Calculated properties

- CoNiGeSi (space group Pmc21), +3% uniaxial strain along [100]: GGA-PBE unit cell dimension a 3.370 angstrom, cell parameter along the b axis 5.846 angstrom, unit cell dimension c 5.205 angstrom, crystal density 7.071 g cm⁻³, mean NN distance 2.309 angstrom, shortest Ni nearest-neighbour distance 2.292 angstrom
- Zn$_3$SiO$_5$ (space group P4/nmm): GGA-PBE unit cell dimension a 6.466 angstrom, unit cell dimension c 4.737 angstrom, crystal density 5.102 g cm⁻³, mean NN distance 1.812 angstrom, shortest Zn nearest-neighbour distance 1.913 angstrom, longest Zn–neighbour distance in the first coordination sphere 2.386 angstrom
- Hf$_2$ZrTi$_2$N$_5$ (space group R3m): DFT-LDA unit cell dimension a 3.092 angstrom, unit cell dimension c 37.78 angstrom, crystal density 9.779 g cm⁻³, mean NN distance 2.170 angstrom, shortest Hf nearest-neighbour distance 2.198 angstrom, longest Hf–neighbour distance in the first coordination sphere 2.224 angstrom
- PtPd2Cd (space group C2/m), +1.5% biaxial strain in the (100) plane: GGA-PBEsol unit cell dimension a 9.076 angstrom, cell parameter along the b axis 2.876 angstrom, unit cell dimension c 4.952 angstrom, crystal density 13.60 g cm⁻³, mean NN distance 2.758 angstrom, shortest Pt nearest-neighbour distance 2.749 angstrom
- ZrNb$_2$TaSi$_8$ (space group C222), (001) biaxial strain, ε = +2.4%: r²SCAN unit cell dimension a 4.979 angstrom, cell parameter along the b axis 8.930 angstrom, unit cell dimension c 8.400 angstrom, crystal density 6.071 g cm⁻³, mean NN distance 2.604 angstrom, shortest Zr nearest-neighbour distance 2.685 angstrom
- silver antimony diselenide (space group P3m1), at 6 GPa: GGA-PBEsol unit cell dimension a 4.556 angstrom, unit cell dimension c 5.720 angstrom, crystal density 6.259 g cm⁻³, mean NN distance 2.574 angstrom, shortest Ag nearest-neighbour distance 2.602 angstrom, longest Ag–neighbour distance in the first coordination sphere 2.643 angstrom [experiment: AgSbSe2 (halite, Fm-3m) at ambient pressure: density = 6.6 g/cm³]
- HfTi3O8 (space group C222): r²SCAN unit cell dimension a 5.415 angstrom, cell parameter along the b axis 9.851 angstrom, unit cell dimension c 5.422 angstrom, crystal density 5.168 g cm⁻³, mean NN distance 1.944 angstrom
- W$_2$MnO$_6$ (space group P1): PBE+U unit cell dimension a 4.778 angstrom, cell parameter along the b axis 8.928 angstrom, unit cell dimension c 9.026 angstrom
- Ti$_2$Ta$_2$Co$_5$Ni (space group P4mm), under uniaxial strain of -1% in the [001] direction: GGA-PBEsol unit cell dimension a 3.021 angstrom, unit cell dimension c 13.85 angstrom, crystal density 10.65 g cm⁻³, mean NN distance 2.522 angstrom, shortest Ni nearest-neighbour distance 2.468 angstrom, longest Ni–neighbour distance in the first coordination sphere 2.527 angstrom
- Mg4Ir10CoNiB4 (space group P4/m): GGA-PBEsol unit cell dimension a 9.314 angstrom, unit cell dimension c 2.887 angstrom, crystal density 14.46 g cm⁻³, mean NN distance 2.276 angstrom, shortest Co nearest-neighbour distance 2.544 angstrom, longest Co–neighbour distance in the first coordination sphere 2.544 angstrom
- WMoS$_2$Se$_2$ (space group P$\bar{6}$m2), under uniaxial strain of +2% in the [1$\bar{1}$00] direction: PBE+D3(BJ) unit cell dimension a 3.256 angstrom, unit cell dimension c 12.42 angstrom, crystal density 7.395 g cm⁻³, mean NN distance 2.467 angstrom, shortest S nearest-neighbour distance 2.420 angstrom, longest S–neighbour distance in the first coordination sphere 2.437 angstrom
- Mg$_4$AsI$_5$ (space group I4/mmm): PBE+D3(BJ) unit cell dimension a 5.685 angstrom, unit cell dimension c 20.21 angstrom, crystal density 4.101 g cm⁻³, mean NN distance 2.763 angstrom